{"compound": "tetragonal AlIn₄Cd₃(100) surface", "space_group": "I4/mmm", "method": "r2SCAN+rVV10", "surface energy [J/m²]": 0.63}
{"compound": "melilite-type Be₂LiNa₂F₇(101) surface", "method": "DFT-r2SCAN", "surface energy [J/m²]": 0.41}
{"compound": "monoclinic Sc₂LuNdO₆(121) surface", "space_group": "P2₁/m", "method": "DFT-r2SCAN", "surface energy [J/m²]": 1.29}
{"compound": "α-Zr(10-11) surface", "method": "r2SCAN+D4", "surface energy [J/m²]": 1.80, "experiment": "Zr (α (hcp), P63/mmc): mean surface energy = 1.9 J/m²"}
{"compound": "rhombohedral ReTi₂Zr₆(10-11) surface", "space_group": "R-3", "method": "DFT-r2SCAN", "surface energy [J/m²]": 1.63}
{"compound": "cubic HgEr(111) surface", "space_group": "Pm-3m", "method": "DFT-r2SCAN", "surface energy [J/m²]": 1.18}
{"compound": "BeGaAsTe", "space_group": "R3m", "system": "(11-20) surface", "method": "r2SCAN+rVV10", "surface energy [J/m²]": 0.75}
{"compound": "hexagonal Be₁₃Pd₂LiB₂(10-10) surface", "space_group": "P-6m2", "method": "DFT-r2SCAN", "surface energy [J/m²]": 1.85}
{"compound": "tetragonal ZnSb₂O₆(110) surface", "space_group": "P4₂/mnm", "method": "DFT-r2SCAN", "surface energy [J/m²]": 1.25}
{"compound": "cubic Co₂LaCaH₆(111) surface", "space_group": "Fm-3m", "method": "DFT-r2SCAN", "surface energy [J/m²]": 0.71}
{"compound": "tetragonal ZnHgAs₄(103) surface", "space_group": "P4₁", "method": "r2SCAN+rVV10", "remark": "may be polar", "surface energy [J/m²]": 0.61}
{"compound": "hexagonal Ta₃BaS₇(0001) surface", "space_group": "P-6", "method": "DFT-PBEsol", "surface energy [J/m²]": 0.20}
{"compound": "orthorhombic Mg₄SiN₄(011) surface", "space_group": "Cmcm", "method": "DFT-r2SCAN", "surface energy [J/m²]": 1.25}
{"compound": "orthorhombic Ti₁₅ScNaO₃₂(011) surface", "space_group": "Pmm2", "method": "DFT-r2SCAN", "remark": "may be polar", "surface energy [J/m²]": 0.31}
{"compound": "tetragonal Hg₂Si₃S₈(001) surface", "space_group": "P-4", "method": "r2SCAN+rVV10", "remark": "may be polar", "surface energy [J/m²]": 1.28}
{"compound": "RhInP", "space_group": "F-43m", "system": "(311) surface", "method": "DFT-r2SCAN", "remark": "perhaps lowered by a distortion", "surface energy [J/m²]": 0.56}
{"compound": "(SF3)(BF4)", "space_group": "I-4", "system": "(100) surface", "method": "r2SCAN+rVV10", "remark": "perhaps lowered by a distortion", "surface energy [J/m²]": 0.06}
{"compound": "TiTaSbO6", "space_group": "C2", "system": "(11-1) surface", "method": "DFT-r2SCAN", "surface energy [J/m²]": 0.95}
{"compound": "tetragonal Al₂Pd₂Ba(001) surface", "space_group": "I4/mmm", "method": "DFT-r2SCAN", "surface energy [J/m²]": 0.72}
{"compound": "MnBeB3", "space_group": "Pmn21", "system": "(111) surface, no spin", "method": "DFT-r2SCAN", "surface energy [J/m²]": 2.76}
{"compound": "tetragonal Be₄Cu₃Pt(110) surface", "space_group": "I4/mmm", "method": "DFT-r2SCAN", "surface energy [J/m²]": 2.02}
{"compound": "cubic Ni₂₀Mg₃B₆(111) surface", "space_group": "Fm-3m", "system": "ISPIN = 1", "method": "DFT-PBEsol", "surface energy [J/m²]": 2.32}
{"compound": "rhombohedral Cd₂LaNaTe₂S₂(0001) surface", "space_group": "R-3m", "method": "r2SCAN+rVV10", "surface energy [J/m²]": 0.44}
{"compound": "cubic Hf3N4", "space_group": "I-43d", "system": "(310) surface", "method": "DFT-r2SCAN", "surface energy [J/m²]": 2.29}
{"compound": "orthorhombic BeCl₂(131) surface", "space_group": "Cmce", "method": "r2SCAN+rVV10", "remark": "perhaps lowered by a distortion", "surface energy [J/m²]": 0.21}
{"compound": "LaLu(BO3)2", "space_group": "P21/m", "system": "(10-1) surface", "method": "DFT-r2SCAN", "surface energy [J/m²]": 0.81}
{"compound": "orthorhombic PbZnRbCs(210) surface", "space_group": "Pnma", "method": "DFT-r2SCAN", "surface energy [J/m²]": 0.24}
{"compound": "orthorhombic YNaB₈(110) surface", "space_group": "Cmmm", "method": "DFT-r2SCAN", "surface energy [J/m²]": 2.17}
{"compound": "V2SiO5", "space_group": "P-1", "system": "(010) surface", "method": "DFT-r2SCAN", "surface energy [J/m²]": 1.24}
{"compound": "TaBO4", "space_group": "I41/amd", "system": "(112) surface", "method": "DFT-r2SCAN", "surface energy [J/m²]": 1.10}
{"compound": "orthorhombic AuNaKSb(010) surface", "space_group": "Pmmn", "method": "r2SCAN+rVV10", "surface energy [J/m²]": 0.31}
{"compound": "rhombohedral CoScB₂O₆(01-12) surface", "space_group": "R-3", "system": "ISPIN = 1", "method": "DFT-r2SCAN", "surface energy [J/m²]": 1.39}